Calculated properties

Within rev-vdW-DF2, NH₃ on Ru(0001) at an initial Cp coverage of 1.9 nm⁻² (1.59 nm² cell) is found to have a shortest bond from adsorbate N to surface Ru of 2.21 Å and a longest N-H bond length within the adsorbate of 1.03 Å.